We ran rVV10 on Ti2Sn3S10 (P-3m1) and found that its ΔE_f is -0.8 eV atom⁻¹.
We ran LDA on Ta3C2 (P-3m1) and found that its ΔE_f is -0.6 eV atom⁻¹.
When Ga6N2P2SbAs (P1) is calculated with vdW-DF3-opt2 (remark: doubtful: it includes the strain energy of another functional's geometry), the ΔE_f is -0.2 eV atom⁻¹.
When TaMo2C (P63/mmc) is calculated with r2SCAN, the ΔE_f is 0.0 eV atom⁻¹.
When Al3AuCa3Si2 (P-62m) is calculated with PBEsol, the ΔE_f is -0.6 eV atom⁻¹.
We ran r2SCAN on SnHgNa2SeS3 (P1) and found that its ΔE_f is -0.8 eV atom⁻¹.
When AlGa2AsSb2 (I-4m2) is calculated with LDA, the ΔE_f is 0.0 eV atom⁻¹.
When Rb2SiF2Cl4 (C2/m) is calculated with WC, the ΔE_f is -2.3 eV atom⁻¹.
We ran HSE06 on CdPb4STe4 (R-3m) and found that its ΔE_f is -0.5 eV atom⁻¹.
We ran WC on AgBO2 (I-42d) and found that its ΔE_f is -1.4 eV atom⁻¹.
We ran GAM on GaAlNi4Zr4Sb2 (I-4) and found that its ΔE_f is -0.3 eV atom⁻¹.
When Sn5GeSiC (Pm) is calculated with optB86b-vdW (remark: doubtful: it includes the strain energy of another functional's geometry), the ΔE_f is 0.4 eV atom⁻¹.
When RuRh2Pt (I4/mmm) is calculated with r2SCAN, the ΔE_f is 0.0 eV atom⁻¹.
We ran LAK on InGaBAlP4 (Pm) (remark: doubtful: it includes the strain energy of another functional's geometry) and found that its ΔE_f is -0.3 eV atom⁻¹.
We ran PBEsol on AlPt2Mg (I4/mmm) and found that its ΔE_f is -0.9 eV atom⁻¹.
When ZnAg2I4 (P-42m) is calculated with r2SCAN, the ΔE_f is -0.6 eV atom⁻¹.
We ran SOGGA11 on W3Nb2C2N3 (P3m1) and found that its ΔE_f is -0.6 eV atom⁻¹.
When AuPdZr4 (P4/mmm) is calculated with r2SCAN, the ΔE_f is -0.5 eV atom⁻¹.
We ran HSE06 on Nb5Cr (Cmmm) and found that its ΔE_f is 0.2 eV atom⁻¹.
When RhMoV6 (Cmmm) is calculated with optPBE-vdW, the ΔE_f is -0.2 eV atom⁻¹.
We ran PET-OMAD-S+D3(BJ) (machine-learned potential) on InAsS4 (I-4) (remark: doubtful: it relaxed to a cell whose proportions differ from the given one's by over 8%) and found that its ΔE_f is -0.3 eV atom⁻¹.
When Sn2CAs4 (Aea2) is calculated with vdW-DF2, the ΔE_f is 0.4 eV atom⁻¹.
When KTlBa2Br6 (R3) is calculated with PBEsol, the ΔE_f is -1.9 eV atom⁻¹.
We ran PBEsol on full-Heusler Rh2MnSb (Fm-3m) and found that its ΔE_f is -0.3 eV atom⁻¹.